Calculated properties

## Tl4As2S5 (Cm)
r2SCAN with independent particles and HSE06's gap results
difference in optical absorption threshold between polarizations: 0.20 eV
IPA optical dielectric constant: 8.82
photovoltaic efficiency limit for an absorber thickness of 500 nm: 18.4 %
absorption coefficient at 589 nm: 7.74 per μm

## BaZnC<sub>2</sub>O<sub>6</sub> (R-3, no. 148)
r2SCANh, of the electrons alone, at long wavelengths results
birefringence Δn: 0.178
index of refraction: 1.679

## Sc<sub>2</sub>Ba<sub>3</sub>O<sub>5</sub>Br<sub>2</sub> (I4/mmm, no. 139)
HSE06+D3 results
calculated E<sub>gap</sub>: 5.24 eV

## AgAsSe (Pnma, no. 62), (011) face
DFT-r2SCAN results
work function φ: 5.27 eV

## germanium(IV) selenide (Fdd2, no. 43)
DFT-r2SCAN results
K<sub>0</sub>: 14 GPa

## CdDyCsTe<sub>3</sub> (Cmcm, no. 63)
r2SCAN+rVV10 results
volume: 36.8 Å3/atom

## In<sub>2</sub>Mg<sub>5</sub>Ba (Immm, no. 71)
DFT-r2SCAN results
formation energy from the elements: -0.25 eV/atom

## LuZnGaO4 (P2/m)
DFT-r2SCAN results
volume: 11.9 Å3/atom